First-principles data

[rev-vdW-DF2//r2SCAN+rVV10] 4H-SiC(11-20) with all other sites capped by H, reaction Br* + H* → HBr(g) (recombinative desorption) at two bonded surface atoms (Si-Br and C-H), 1.07 nm² simulation cell (remark: not checked against measurements): reaction energy (to the separated products) = 3.78 eV, reaction energy (to the adsorbed products, before desorption) = 3.45 eV, desorption energy of the gaseous product = 0.33 eV
[r²SCAN] wurtzite ZnO with Li on 8.33% of the cation sites and In on 8.33% of the cation sites, stress-free, one quasi-random Zn40Li4In4O48 cell (remark: the same calculation in r2SCAN+rVV10 missed its lab check): optical permittivity perpendicular to c = 4.39, optical permittivity along c = 4.46
[HISS] silicon dangling bond with two Si neighbors and one O neighbor, near the interface of a HfO2/SiO2 bilayer on Si(001), 0.6 Å into the Si from interface 1, the upper (001) face of Si against SiO2, total charge 0, reaction: Si• + NH3 → Si-NH2 + H (remark: one path at one site in one model; the bonds that change differ from those named; the released atom ends up bonded, not free; may include a change elsewhere in the stack; the products have a lower arrangement; not checked against measurements): energy of the final state relative to the neutral dangling bond alone and NH3 in the gas = -0.31 eV
[B3LYP-D4/C-PCM with 12 explicit outer waters] [Co(OH)4]²⁻ dianion in the aqueous phase, tetrahedral, quartet: mean bond length from Co to hydroxide = 1.996 Å, mean number of hydrogen bonds donated to the outer waters = 3.3, mean number of hydrogen bonds accepted from the outer waters = 8
[HSE] InGaZnO4 (P2/m, no. 10), defect pair of N replacing O and a Zn antisite on the Ga site, Ga and Zn ordered in rows, charge +1, spin 1/2, on the O site with 2 Ga and 2 Zn at a mean 1.99 Å, about Cs symmetry, nucleus: O with 1 N at 1.35 Å and 1 In at 2.14 Å, 1.35 Å from the atom with the most spin (remark: this charge is never the stable one): principal ¹⁷O hyperfine value (smallest in size) = 23.1 MHz, principal ¹⁷O hyperfine value (middle in size) = 26.2 MHz, principal ¹⁷O hyperfine value (largest in size) = -152 MHz, core-polarization part of the isotropic ¹⁷O hyperfine coupling = 48.9 MHz
[HISS] oxygen vacancy (V_O) close to the interface between amorphous Al2O3 and amorphous InGaZn4O7, 0.2 Å into the amorphous Al2O3 from interface 1, total charge +2, reaction: H in the O vacancy + H on a nearby anion → the vacancy + H2 (remark: one path at one site in one model; not checked against measurements): forward barrier = 1.83 eV, reverse barrier = 0.32 eV, reaction energy (final less initial state) = 1.51 eV
[r2SCAN on r2SCAN+rVV10 cells] phosphosilicate glass with one P to eight Si (remark: the glass is a bond-switching model): static dielectric constant = 4.00, electronic dielectric constant = 2.19
[PBEsol on rescaled r2SCAN geometries] RhSi (P213, no. 198), isolated [111] nanowire with a diameter of 0.45 nm, made, 10-atom Rh5Si5 repeat unit (remark: this method missed its lab check on elements' work functions; partly reconstructed from the ideal cut): work function = 4.51 eV
[ωB97M-V//ωB97X-D3(BJ)] gaseous CF3SH, name: trifluoromethanethiol: vertical ionization energy = 10.94 eV, adiabatic ionization energy = 10.64 eV
[r2SCAN+rVV10] T-phase (P42/nmc) HfO2 (110) film with 4 layers of metal ions and vacuum on both sides, orientation given for a 3.6 × 3.6 × 5.2 Å bulk cell, each surface carrying 2 adsorbed H2O per 26 Å² (remark: not checked against measurements; the bare film was held to its symmetry; sensitive to the arrangement of H): change in ionisation energy from the bare film (from the bulk band edge, mean of both faces) = -2.52 eV
[optB88-vdW//r2SCAN+rVV10] bare copper(111), reaction Hf(NEtMe)4 → Hf(NEtMe)3* + NEtMe* (Hf(NEtMe)4 = tetrakis(ethylmethylamido)hafnium), 1.48 nm² periodic slab model (remark: r2SCAN+rVV10 missed its lab check on barriers): activation barrier (from the adsorbed state) = 0.44 eV, transition-state energy (relative to the separated reactants) = -1.10 eV
[rev-vdW-DF2] O substituting for one Cu atom at a depth of 3.5 Å in Al-terminated θ-CuAl2(001), O shifts off the site during geometry optimization (remark: metastable, as the impurity lies lower away from the site): height of O above the clean surface's top atoms = -3.24 Å, displacement of O from the lattice site = 1.62 Å, distance from O to the nearest Al = 1.80 Å, Bader charge of O = -1.74 e, largest displacement of a host atom = 0.21 Å